Calculated properties

When the reaction O-Si(OH)(OEt)2* + H2O → O-Si(OH)2(OEt)* + EtOH (co-reactant's ligand exchange; following O-H* + Si(OEt)4 → O-Si(OEt)3* + EtOH and then O-Si(OEt)3* + H2O → O-Si(OH)(OEt)2* + EtOH; the grafted Si is bonded to one O of the surface) on α-cristobalite SiO2(101) with a single-silanol density of 4.9 nm⁻² (simulation cell of area 1.63 nm²) is calculated with transition-state theory on HSE06-D3(BJ)//r2SCAN+rVV10 with a CCSD(T) cluster correction (remark: r2SCAN+rVV10 missed its lab check on barriers; a higher saddle may lie on the way), the log10 of the rate constant (s⁻¹) for reaction from the adsorbed state at 300 °C is 0.0 and the log10 of the rate constant (s⁻¹) for reaction from the adsorbed state at 400 °C is 1.7.
We ran PBEsol ΔSCF on r2SCAN+rVV10 geometries on a Cl atom (bonded to B, and to Ta of the surface; one of 2 alike) of intact adsorbed BCl3 on distorted cubic TaN(100) without adsorbates (coverage 0.65 × 10¹⁴ cm⁻²) (remark: its lab check passed, but had no case like this; the thin slab distorts; the surface is metastable, as it has a lower form; the slab is probably too thin, so it may be 0.4 eV off; a bond of the surface opens) and found that its Cl 2p3/2 BE (vs. EF, one-point calibration to experiment) is 200.33 eV.
We ran r2SCAN on the C_O–Lu_Hf center in monoclinic hafnium oxide (ground-state configuration in each charge state) (remark: its two charges lie on unlike sites or axes; not checked against measurements) and found that its trap level Et − Ev (+3/+2) is 1.79 eV, its pressure coefficient of the (+3/+2) transition level relative to the valence band maximum is -42 meV/GPa and its pressure coefficient of the depth of the (+3/+2) charge transition level below the conduction band edge is 47 meV/GPa.
When the gas-phase ligand exchange WF6 + GeH4 → WHF5 + GeH3F is calculated with transition-state theory with Eckart tunneling on PBE0-D3(BJ)//ωB97X-D3(BJ) (remark: not checked against measurements), the log10 of the high-pressure-limit rate constant (cm³ molecule⁻¹ s⁻¹) at 100 °C is -32.3, the log10 of the high-pressure-limit rate constant (cm³ molecule⁻¹ s⁻¹) at 200 °C is -28.1, the log10 of the high-pressure-limit rate constant (cm³ molecule⁻¹ s⁻¹) at 300 °C is -25.4 and the log10 of the high-pressure-limit rate constant (cm³ molecule⁻¹ s⁻¹) at 400 °C is -23.5.
When a surface Si atom (bonded to H and 2 Si; 0.1 Å above the adsorbate-free surface's top heavy atom) beside adsorbed atomic H on Si(100)-(2×1), with one H on each dimer atom (coverage 0.85 per nm²) is calculated with r2SCAN ΔSCF on r2SCAN+rVV10 geometries (remark: its lab check passed, but had no case like this; a bond of the surface opens; less sure, as electrons probably drifted into a level that the hole pulls down), the binding energy Eb of the silicon 2p3/2 level with respect to the vacuum level of the surface without adsorbates (calibrated to one measured line) is 104.01 eV, the Si 2p3/2 relative binding energy (substrate line set to zero) is 0.16 eV and the core-hole screening contribution to the Si 2p3/2 BE shift relative to the substrate signal is 0.11 eV.
When monoclinic (P21/c) Hf0.5Zr0.5O2 with Zn on 3.12% of the cation sites and compensating vacancies on 1.56% of the O sites (clamped to the polar phase's (111) plane at +2% biaxial strain, in its own lowest orientation, one quasi-random Zr16Hf15ZnO63 cell) is calculated with r2SCAN+rVV10 (remark: not checked against measurements), the relative energy with respect to the ferroelectric Pca2_1 film is -12.0 meV per formula unit.
When wurtzite AlN with Zn on 8.33% of the cation sites and Zr on 8.33% of the cation sites ((0001) film at +1% biaxial strain, one quasi-random Al40Zn4Zr4N48 cell, lowest unconstrained path found for polarization reversal in 48 formula units) is calculated with r2SCAN+rVV10, the transition-state volume per cation is 22.17 Å3, the c/a at the transition state is 1.568 and the computed energy band gap (at the transition state) is 2.18 eV.
When cleavage through a sheet of Cu on Ir sites in the (111) plane of Ir [Fm-3m] (3.91 Cu per nm² or 1 per 4 primitive cells of the plane, neutral cell, cut between atomic planes 2.22 Å apart) is calculated with r2SCAN (remark: this method missed its lab check), the relaxed ΔW_sep per Cu atom (bulk-to-surface E_seg, negative if embrittling) is -0.18 eV and the relative change in relaxed work of separation with respect to the pure crystal is -2.2 %.